Q: What does PET-MAD-S 1.6+D3(BJ) (machine-learned potential) give for Cu2InGaO4 (Pnnm)?
A: The frequency of the lowest Γ-point optical mode (negative values denote imaginary frequencies) is 43.15 cm⁻¹, the lattice thermal conductivity at room temperature, averaged over x, y and z is 8.974 W/m-K and the average κL at room temperature (isotopically pure) is 9.051 W/m-K.

Task: estimate the HSE06 result for CsRbCdZnF6 (F-43m).
Answer: calculated band gap Eg 5.67 eV

Task: estimate the TM result for HgCd2S3 (I-4m2).
Answer: calculated direct band gap 0.639 eV

Task: estimate the HSE06 result for WNb (R3).
Answer: calculated band gap Eg 0.00 eV